Simulation summary

We ran HSE06+D3(BJ) on a P dopant on a C site (site 2 of 2) in C3N (Cmmm) (sublattice concentration 1/24) (remark: doubtful: the cell isn't fully relaxed) and found that its substitution energy E_sub is 3.75 eV. We ran optB88-vdW on Tl substituting for In (11-fold site) in Pt2In3 (P-3m1) (1 in 18) (remark: doubtful: it includes the strain energy of another functional's geometry) and found that its substitution energy E_sub is 0.86 eV. When a Sb dopant on a Ge site in BeGeHgSe4 (I-4) (sublattice concentration 1/5) is calculated with GGA-PBEsol, the substitution energy E_sub is 1.19 eV. When a H dopant on an O site (site 3 of 3) in MgO4Se (Pnma) (sublattice concentration 1/32) is calculated with SevenNet-l3i5 (machine-learned potential), the substitution energy E_sub is 1.72 eV. When an In dopant on a Zn site in Ca3Ni7Zn2 (C2/m) (sublattice concentration 1/6) is calculated with r2SCAN+rVV10, the substitution energy E_sub is 0.38 eV. When an O dopant on a Cl site (site 1 of 2) in Bi2Cl2STe (P3m1) (sublattice concentration 1/8) is calculated with HSE06+D3(BJ) (remark: doubtful: it includes the strain energy of another functional's geometry), the substitution energy E_sub is 1.39 eV. When an Ag dopant on a Pd site in LaPd (Pnma) (sublattice concentration 1/16) is calculated with r²SCAN, the substitution energy E_sub is 1.17 eV. When a Fe dopant on a Rh site in Co2NbRh (P4/mmm) (sublattice concentration 1/8) is calculated with r²SCAN, the substitution energy E_sub is -0.30 eV. We ran HSE on a Li dopant on a Zn site (site 3 of 5) in CdS3Se3Zn5 (Cm) (sublattice concentration 1/15) (remark: doubtful: it includes the strain energy of another functional's geometry) and found that its substitution energy E_sub is 0.94 eV. When an Au dopant on a Pt site in AgNb6Pt (Pm-3) (sublattice concentration 1/4) is calculated with AM05 (remark: doubtful: it includes the strain energy of another functional's geometry), the substitution energy E_sub is 1.19 eV. When a Pb dopant on an In site in AlInMgTe4 (I-4) (sublattice concentration 1/5) is calculated with SevenNet-l3i5 (machine-learned potential), the substitution energy E_sub is 0.43 eV. We ran r2SCAN+rVV10 on a Sn dopant on an Al site (site 2 of 2) in Al3As7Ga4 (P1) (sublattice concentration 1/6) (remark: doubtful: it includes the strain energy of another functional's geometry) and found that its substitution energy E_sub is 2.06 eV. We ran SevenNet-l3i5 (machine-learned potential) on a Pb dopant on a Sn site (site 1 of 5) in Ge2Si5Sn5 (P1) (sublattice concentration 1/10) and found that its substitution energy E_sub is 0.79 eV. We ran SevenNet-l3i5 (machine-learned potential) on an I dopant on a Cl site in Cl6NbRb2 (Fm-3m) (sublattice concentration 1/24) and found that its substitution energy E_sub is 0.97 eV. We ran r2SCAN+SOC on a Hf dopant on a Lu site in hexagonal H3Lu (sublattice concentration 1/6) and found that its substitution energy E_sub is 1.19 eV. We ran r²SCAN on a Pb dopant on a Tl site in HPd3Tl (Pm-3m) (sublattice concentration 1/7) and found that its substitution energy E_sub is -0.02 eV. When Pt substituting for Pd in Mg2YPd (Cmcm) (1 in 6) is calculated with PET-MAD-S 1.6 (machine-learned potential), the substitution energy E_sub is -0.86 eV. When a Pd dopant on a Pt site (4-fold site) in Al4AuPt3Y2 (P-4m2) (sublattice concentration 1/12) is calculated with HSE, the substitution energy E_sub is 0.33 eV. When a Cl dopant on a S site (site 2 of 3) in S3SeSi2 (Cm) (sublattice concentration 1/24) is calculated with LDA (remark: doubtful: it includes the strain energy of another functional's geometry), the substitution energy E_sub is 1.47 eV. We ran HSE on a Ge dopant on an Al site in AlNbO4 (I41md) (sublattice concentration 1/6) and found that its substitution energy E_sub is 4.72 eV. When a Be dopant on a Ru site in B2Ru (Pmmn) (sublattice concentration 1/8) is calculated with PET-MAD-S 1.6 (machine-learned potential), the substitution energy E_sub is 2.74 eV. When a Cd dopant on an In site (site 1 of 2) in InO3Sc (R3) (sublattice concentration 1/8) is calculated with r²SCAN, the substitution energy E_sub is 3.42 eV. When a C dopant on an As site in AsBa2BiCd (Cmc21) (sublattice concentration 1/6) is calculated with HSE (remark: doubtful: it includes the strain energy of another functional's geometry), the substitution energy E_sub is 5.46 eV. When a Ge dopant on a Si site (3-fold site) in Hf2Ni2Si3 (P21/m) (sublattice concentration 1/12) is calculated with r2SCAN+SOC (remark: doubtful: it includes the strain energy of another functional's geometry), the substitution energy E_sub is 0.52 eV.